| Formula | Symmetry | Case | Method | Remark | Migration energy in the (001) plane [eV] | Upper bound on the 3D migration barrier [eV] | Transition-state solution energy of Au, highest saddle, vs. elemental bulk Au [eV] | Energy cost of the true interstitial over the most stable form, where it replaces a host atom on its site [eV] | Diffusion barrier between interstitial sites, excluding paths that rest on a host atom's site [eV] |
|---|---|---|---|---|---|---|---|---|---|
| hexagonal TaB₂ (tantalum diboride) | P6/mmm | Au diffusing interstitially | r²SCAN | not checked against measurements; the ideal crystal is unstable in this method | 4.04 | 5.35 | 12.95 | 5.24 | 0.14 |